Simulation summary

* an O vacancy near the interface of amorphous HfO2 on amorphous InGa3Zn2O8, 2.0 Å into the amorphous HfO2 from interface 2, at a site bonded to 3 Hf, Fermi level at the VBM of amorphous InGa3Zn2O8, against O2 molecules: HISS (remark: one site in one model; a charge may be bound only by the small cell; not checked against measurements) ΔEf, charge state 0 6.74 eV
* H(ads) on Rh(111) precovered with acac (C5H7O2) at 2.5 ligands/nm², 1.57 nm² cell, acac: acetylacetonate: optB88-vdW//rev-vdW-DF2 (remark: the same calculation in rev-vdW-DF2 missed its lab check on clean surfaces) formation energy relative to H2(g) -0.20 eV
* CH2CHCH2 adsorbed on Mo(110) precovered with 10.7 O per nm², 1.12 nm² cell: RPBE//rev-vdW-DF2 (remark: the same calculation in rev-vdW-DF2 missed its lab check on clean surfaces; the layer rearranges into a higher form than its reference, and a lower one may exist; the layer has a lower arrangement that the search missed) formation energy referenced to gas-phase CH4 and H2 3.27 eV, weakening of adsorption relative to the clean surface (positive if weaker) 0.85 eV
* chlorine substituting for oxygen in amorphous indium zinc oxide with In:Zn = 2:1, at an O site with original Zn–O bonds of 2.07 and 2.10 Å and In–O bonds of 2.17 and 2.32 Å, EF at the CBM, referenced to ½Cl2 and ½O2: DD-PBE0 (remark: a learned potential made the glass; not checked against measurements; one site in one model) ΔEf (charge +1) 0.74 eV
* atomic O adsorbed on Si-terminated PtSi(011) (axes b < a < c): rev-vdW-DF2 (remark: this method missed its lab check; the surface itself rearranges) formation energy referenced to gas-phase H2O and H2 -0.41 eV
* a vacancy of Ru in amorphous Ru80P20, mean over sites: PBEsol on r²SCAN geometries (remark: not checked against measurements; a learned potential made the glass; sites were chosen for an easy hop of the host's atom) formation energy referenced to bulk Ru 1.68 eV
* nitrogen substituting for oxygen in amorphous indium zinc oxide with In:Zn = 1:2, at an O site originally bonded to Zn at 1.93 Å, Zn at 2.07 Å, Zn at 2.07 Å, Zn at 2.15 Å, Zn at 2.16 Å, Fermi level at the conduction band minimum, against ½N2 and ½O2: HISS (remark: a learned potential made the glass; not checked against measurements, and a related check on crystals missed; one site in one model) ΔEf (charge +1) 5.62 eV, ΔEf (charge -1) 3.39 eV
* interstitial Cl in amorphous In-Ga-Zn oxide (In:Ga:Zn = 3:1:1), at a site where it rests at charge -1 as a chloride ion, with Cl bonded to In at 2.67 Å, In at 2.85 Å, In at 2.90 Å, Fermi level at the conduction band minimum, against ½Cl2: DFT-HSE06 (remark: a learned potential made the glass; not checked against measurements; one site in one model) ΔEf (charge -1) -0.30 eV
* substitutional nitrogen impurity (N_O) in amorphous In-Ga-Zn-O of composition In:Ga:Zn = 3:1:2, O site coordinated by one Ga (1.88 Å), one Zn (2.01 Å) and two In (2.10, 2.16 Å) in the pristine host, Fermi level at CBM, relative to ½N2 and ½O2: DFT-r2SCAN (remark: a learned potential made the glass; not checked against measurements, and a related check on crystals missed; a single hole may be bound too weakly; one site in one model; may include the glass's own relaxation) ΔEf (charge 0) 4.57 eV
* adsorbed CH2C(C)C(C)CHO on Ru(0001): rev-vdW-DF2 (remark: this method missed its lab check) formation energy referenced to gas-phase CH4, H2O and H2 6.20 eV
* adsorbed BH2 on Ir(211): r²SCAN+rVV10//rev-vdW-DF2 (remark: the same calculation in rev-vdW-DF2 missed its lab check; some starts fell apart, so it may be short-lived) formation energy referenced to gas-phase BH3 and H2 -2.79 eV
* atomic B adsorbed on Si-terminated C54-TiSi2(111): optB88-vdW//rev-vdW-DF2 (remark: the same calculation in rev-vdW-DF2 missed its lab check; the surface itself rearranges) formation energy referenced to gas-phase BH3 and H2 -0.64 eV
* F interstitial in amorphous InGaZnO4, site of a three-coordinate fluoride anion at charge -1, F bound to two Zn atoms at 1.96 and 2.38 Å and one In at 2.11 Å, Fermi energy at the conduction band edge, with respect to ½F2: HISS (remark: a learned potential made the glass; not checked against measurements; one site in one model) ΔEf (charge -1) -3.65 eV
* CH(O)CHCHCHCHCHCHCH ring adsorbed on Cu(111): RPBE//rev-vdW-DF2 (remark: the same calculation in rev-vdW-DF2 missed its lab check) formation energy referenced to gas-phase H2O, CH4 and H2 13.34 eV
* Cl interstitial in amorphous In-Ga-Zn-O (In:Ga:Zn = 1:3:2), at a site where it rests at charge -1 as a chloride ion, with Cl bonded to Ga at 2.42 Å, In at 2.70 Å, Zn at 2.78 Å, Fermi level at the conduction band minimum, against ½Cl2: DD-PBE0 (remark: a learned potential made the glass; not checked against measurements; one site in one model) ΔEf (charge -1) -1.56 eV
* substitutional nitrogen impurity (N_O) in amorphous In-Ga-Zn-O of composition In:Ga:Zn = 5:1:6, on a threefold O site with Zn (1.90, 1.93 Å) and In (2.09 Å) neighbors in the defect-free host, Fermi energy at the conduction band edge, with respect to ½N2 and ½O2: DFT-HSE06 (remark: a learned potential made the glass; not checked against measurements, and a related check on crystals missed; one site in one model) ΔEf (charge +1) 5.35 eV, ΔEf (charge -1) 4.06 eV